Compound  System  Functional  Remark  Result
amorphous SiO2 with 4.1 OH per nm²  etch step (*O)3Si(OH) + HF(g) + HF(g) → (*O)2SiF(OH) + *OH + HF(g) (HF breaking the Si-O back bond, with a second HF as the proton's relay), at a site where one Si atom starts bonded to O at 1.60, O at 1.63, O at 1.64, O at 1.64 Å, 1.45 nm² cell  transition-state theory on HSE06-D3(BJ)//r2SCAN+rVV10  r2SCAN+rVV10 missed its lab check on barriers; one patch of a glass that a learned potential made; one site of one small amorphous model; the surface is metastable, as it has a lower form  log10 k (k in s⁻¹) at 25 °C, starting from the adsorbed state -5.1; log10 k (k in s⁻¹) at 250 °C, starting from the adsorbed state 2.2; log10 k (k in s⁻¹) at 600 °C, starting from the adsorbed state 6.0
Si(100)-(2×1), with one Cl on each dimer atom  etch step (*Si)SiCl3 + Cl(g) → *Si• + SiCl4(g) (Cl• breaking the last Si-Si back bond; once the site has reacted with 2 Cl2; Ge in place of one of the site's Si neighbours), 1.18 nm² cell  transition-state theory on r2SCAN+rVV10  this method missed its lab check on barriers; a lower path may exist; includes the strain of a crowded layer; semilocal DFT tends to lower or remove radicals' barriers  log10 k (k in s⁻¹) at 25 °C, starting from the adsorbed state 5.2; log10 k (k in s⁻¹) at 250 °C, starting from the adsorbed state 8.3; log10 k (k in s⁻¹) at 600 °C, starting from the adsorbed state 10.0
Si0.5Ge0.5 (100) (2x1, H termination, 1 H/dimer atom)  reaction Si-H* + Hf(NEtMe)4 → Si-Hf(NEtMe)3* + HNEtMe (ligand exchange on a hydrogen-ended surface), 1.22 nm² surface cell  transition-state theory on ωB97M-V//r2SCAN+rVV10  not checked against measurements; a lower path may exist; one random arrangement of the alloy; the products lie above the transition state  log10 k (s⁻¹) for barrier crossing from the adsorbed state, 100 °C 1.6; log10 k (s⁻¹) for barrier crossing from the adsorbed state, 200 °C 3.9; log10 k (s⁻¹) for barrier crossing from the adsorbed state, 300 °C 5.4; log10 k (s⁻¹) for barrier crossing from the adsorbed state, 400 °C 6.5